Simulation summary

## monoclinic Ga2Sc3Zn7 (C2/m, #12), Ge_Ga center, 1 out of 6
r2SCAN meta-GGA results
unit-cell parameter a: 9.082 Å
b-axis length: 5.244 Å
c-axis lattice parameter: 8.822 Å
mean distance between the dopant and its 6 nearest neighbours: 2.599 Å
change in cell volume per atom: 0.374 %

## orthorhombic Be2Cu4GeSe8Si (Imm2, #44)
DFT-LDA results
DOS within ~0.4 eV of EF: 0.276 states/eV per atom

## AuCu7Sn8 (P-3m1), neutral Cu vacancy (site 4 of 4), 48-atom cell
HSE06 hybrid DFT results
DOS within ~0.4 eV of EF: 0.289 states/eV per atom

## orthorhombic O2Zr (Pnma, #62)
revPBE0 results
median optical transition energy: 11.02 eV

## tetragonal Ba3CaMg2(101) slab (P4/mmm, #123), 8.2 Å thick
DFT (PBEsol) results
surface energy σ: 0.49 J/m^2

## monoclinic Ag2Ca3F8(100) slab (P2/m, #10), 13.3 Å thick
HSE06 hybrid DFT results
electron affinity: 3.03 eV

## monoclinic F8Ni2Pt(001) slab (C2/m, #12), 8.3 Å thick
HSE06 hybrid DFT results
remark: not the ground state
mean nearest-neighbor separation: 1.937 Å
extent of the slab's atomic coordinates along the surface normal: 6.778 Å
shortest nearest-neighbor distance: 1.896 Å

## cubic AlCoCuNi(110) slab (F-43m, #216), 7.9 Å thick
DFT (PBEsol) results
net magnetization: 0.14 Bohr magnetons per atom

## monoclinic CdHgSe4Tl4 (P2/m, #10)
DFT (PBEsol) results
bulk modulus B0: 19 GPa

## tetragonal Al6IrLa (P4/mmm, #123)
AM05 results
DOS within ~0.4 eV of EF: 0.332 states/eV per atom

## tetragonal Co3Ru3TiW (P4mm, #99), neutral V_Ti center, 32-atom cell, chemical potentials of the pure elements
MACE-MPA-0 (machine-learned potential) results
defect formation enthalpy ΔHf: 3.80 eV

## monoclinic CuIn3(010) slab (P21/m, #11), 7.9 Å thick
HSEsol results
theoretical bandgap energy: 0.00 eV

## PbGeTeO6 (P312), (11-20) surface, 5.1 Å film
HISS+SOC results
theoretical bandgap energy: 5.19 eV

## tetragonal CrV5W2(100) slab (I4/mmm, #139), 8.5 Å thick
HISS results
electron work function: 4.99 eV

## MnP-type WP (Pnma), (110) surface, 4.2 Å film
HSE06 hybrid DFT results
remark: doubtful: it includes the strain energy of another functional's geometry
surface energy σ: 2.30 J/m^2

## Ba2SrInO (P4/mmm), Rb substituting for Ba, 1 in 12
HSE06 hybrid DFT results
DOS within ~0.4 eV of EF: 0.489 states/eV per atom

## trigonal Ca2RaSb2(11-20) slab (P-3m1, #164), 10.3 Å thick
HSE06 hybrid DFT results
electron affinity: 2.42 eV

## Ba5Co5O14 (P-3m1), La substituting for Ba (6-fold site), 1 in 5
r2SCAN meta-GGA results
unit-cell parameter a: 5.646 Å
c-axis lattice parameter: 11.57 Å
mean distance between the dopant and its 6 nearest neighbours: 2.556 Å
change in cell volume per atom: -2.325 %

## Hf2Ti4In2C (I4/mmm), neutral Ti-on-Hf antisite, 36-atom cell
DFT (PBEsol) results
DOS within ~0.4 eV of EF: 1.054 states/eV per atom

## monoclinic Ba2CaSr6(100) slab (C2/m, #12), 6.2 Å thick
HSE06 hybrid DFT results
electron work function: 2.42 eV

## BaCu2P4 (Fddd)
r2SCAN0 results
theoretical bandgap energy: 1.53 eV

## tetragonal AlTaTiW(110) slab (P4mm, #99), 4.6 Å thick
PBEsol+DMFT results
long-time d-shell moment in the paramagnet (maximum over sites): 0.181 Bohr magnetons
maximum instantaneous local moment of a d shell: 1.608 Bohr magnetons
quasiparticle mass renormalisation: 1.061

## cubic MgNi4Sc (F-43m, #216), neutral V_Mg center, 24-atom cell, chemical potentials of the pure elements
SevenNet-0 (machine-learned potential) results
defect formation enthalpy ΔHf: 1.54 eV

## tetragonal ClSbSr4Te2(100) slab (I4/mmm, #139), 13.0 Å thick
PBEsol+D3(BJ) results
ionization potential: 3.45 eV

## orthorhombic AgGeSi2Sr2 (Fmmm, #69), neutral O_i center, 24-atom cell, chemical potentials of the pure elements
HSE06 hybrid DFT results
remark: doubtful: it includes the strain energy of another functional's geometry
defect formation enthalpy ΔHf: -3.20 eV

## hexagonal BaO4Sn3 (P-62c, #190)
vdW-DF-C09 results
remark: doubtful: it includes the strain energy of another functional's geometry
ΔHf: -1.88 eV atom⁻¹

## cubic Cs2H6NaSc(110) slab (Fm-3m, #225), 12.5 Å thick
N12-SX results
theoretical minimum direct band gap: 4.069 eV

## cubic Ge3La4 (I-43d, #220), Si_Ge center, 1 out of 12
HSE06 hybrid DFT results
substitution energy: 0.45 eV

## hexagonal AuIn2La3Mg3 (P-62m, #189)
PET-OMat-S (machine-learned potential) results
volume: 27.7 Å^3/atom

## rhombohedral AuBa3(11-20) slab (R-3m, #166), 13.8 Å thick
r2SCAN+D4+SOC results
DOS within ~0.2 eV of EF: 1.242 states/eV per atom

## CaZnSi (P63/mmc), (11-20) surface, 8.4 Å film
r2SCAN meta-GGA results
ionization potential: 3.77 eV

## monoclinic AgSbSe3 (C2/m, #12), neutral V_Sb center, 30-atom cell, chemical potentials of the pure elements
r2SCAN meta-GGA results
defect formation enthalpy ΔHf: 1.76 eV